Calculated properties

compound & system & theory & remark & result \\
\hline
amorphous Si2N2O with 1.7 NH2, 3.4 OH and 3.4 NH per nm² & etch step (*N)(*O)2SiF + H2O(g) → (*O)2SiF(OH) + *NH (H2O breaking the Si-N back bond), at the Si that starts bonded to F at 1.59, O at 1.62, O at 1.62 and N at 1.70 Å, whose 1.70 Å bond breaks, 1.18 nm² cell & r²SCAN+rVV10 & its edge-sharing tetrahedra may be unusually reactive; one patch of a glass that a learned potential made; one site of one small amorphous model; the path runs on past a lower adduct; the surface is metastable, as it has a lower form & Δμ$_⊥$ per cell (initial surface → adsorbed products, outward positive) 0.28 e Å \\
clean (110) facet of GaAs & etch step NF3(g) → F (on 1 Ga) + NF2 (on 1 As) (NF3 breaking its N-F bond), simulation cell of 1.35 nm² & r²SCAN+rVV10 & - & change in the slab's outward dipole per simulation cell on going from the unreacted surface to the saddle point 0.12 e Å; Δμ$_⊥$ per cell (initial surface → adsorbed products, outward positive) -0.36 e Å \\
α-cristobalite SiO$_2$(101) at 4.9 NH$_2$/nm² & etch step (*O)3Si(NH2) + HF(g) → (*O)3SiF + NH3(g) (HF replacing NH2), simulation cell of 1.63 nm² & r²SCAN+rVV10 & the surface is metastable, as it has a lower form & Δμ per cell along the outward normal (final minus initial surface, any gaseous product removed) -0.37 e Å \\
clean InP(001)-2×4 with heterodimers & reaction Bi(CH3)3(g) → Bi(CH3)2* + CH3* (dissociative adsorption; Bi(CH3)2 goes to the In atom and CH3 to the P atom) at the two atoms of one dimer (bare In and bare P), in-plane supercell area of 2.77 nm² & r²SCAN+rVV10 & - & μ$_z$(TS) − μ$_z$(initial surface) per cell with z pointing out of the surface 0.19 e Å; change in the supercell dipole normal to the surface (positive outward), products adsorbed vs. before the step 0.15 e Å \\
β-Si$_3$N$_4$(0001) with respective NH$_2$ and NH surface densities of 6.0 and 6.0 nm⁻² & reaction N-SiH3* + N2H4 → N-SiH2(NHNH2)* + H2 (co-reactant's ligand exchange; following N-H* + SiH3(NiPr2) → N-SiH3* + HNiPr2; the grafted Si is bonded to one NH of the surface), in-plane supercell area of 1.50 nm² & r²SCAN+rVV10 & the saddle covers only a later part of the step & μ$_z$(TS) − μ$_z$(initial surface) per cell with z pointing out of the surface -0.68 e Å \\
pristine AlN(10-10) & reaction NH2N(CH3)2(g) → NH2* + N(CH3)2* (dissociative adsorption; NH2 goes to the N atom and N(CH3)2 to the Al atom) at two top atoms that face each other across a trough (bare Al and bare N), in-plane supercell area of 1.23 nm² & r²SCAN+rVV10 & - & μ$_z$(TS) − μ$_z$(initial surface) per cell with z pointing out of the surface 0.43 e Å; change in the supercell dipole normal to the surface (positive outward), products adsorbed vs. before the step 0.19 e Å \\
hydroxylated m-HfO$_2$(001) with 7.6 bridging OH per nm² & reaction O-AlMeCl* + H2O → O-AlCl(OH)* + CH4 (co-reactant's ligand exchange; following O-H* + AlMe2Cl → O-AlMeCl* + CH4; the grafted Al is bonded to two O and one OH of the surface), in-plane supercell area of 1.06 nm² & r²SCAN+rVV10 & - & reaction-induced change in the cell's outward surface dipole, with any gaseous byproduct removed, relative to the surface before the step 0.02 e Å \\
germanium (100)-(2×1) surface whose dimers each carry one OH and one H, with OH always on the same side of the row & etch step (*Ge)2(*GeH)Ge(OH) + H2O(g) + H2O(g) → (*Ge)(*GeH)Ge(OH)2 + *GeH + H2O(g) (H2O breaking the Ge-Ge back bond, with a second H2O as the proton's relay), at the Ge initially bonded to O at 1.80 Å and to Ge at 2.44, 2.45 and 2.52 Å, breaking its 2.45 Å bond, 1.28 nm² cell & r²SCAN+rVV10 & - & change in the slab's outward dipole per simulation cell on going from the unreacted surface to the saddle point 0.21 e Å; Δμ per cell along the outward normal (final minus initial surface, any gaseous product removed) -0.02 e Å \\
Si(100)(2×1) with two Cl atoms per dimer (one on each Si) & etch step (*Si)2(*SiCl)CCl + HCl(g) → (*Si)2CHCl + *SiCl2 (HCl breaking the C-Si dimer bond; C in place of the reacting Si atom), simulation cell of 1.18 nm² & r²SCAN+rVV10 & - & change in the slab's outward dipole per simulation cell on going from the unreacted surface to the saddle point -0.02 e Å; Hirshfeld charge of the reacting C in the TS -0.20 e; Hirshfeld charge of the reacting Si in the TS 0.21 e; Hirshfeld charge of the reacting Cl in the TS -0.08 e; Hirshfeld charge of the reacting H in the TS 0.03 e; Δμ$_⊥$ per cell (initial surface → adsorbed products, outward positive) 0.02 e Å \\
unpassivated surface of amorphous InGaZnO$_4$ & etch step *GaF + HF(g) → *GaF-F + H (on 1 O), where F is shared with In (HF splitting its H-F bond; once the site has reacted with 1 HF), at a site with one Ga that starts bonded to O at 1.87, O at 1.89, O at 1.90, O at 1.94 and F at 2.20 Å, 1.16 nm² cell & r²SCAN+rVV10 & one patch of a glass that a learned potential made; the product is barely a minimum; the reference surface relaxed to a lower form & Δμ$_⊥$ per cell (initial surface → adsorbed products, outward positive) -0.22 e Å \\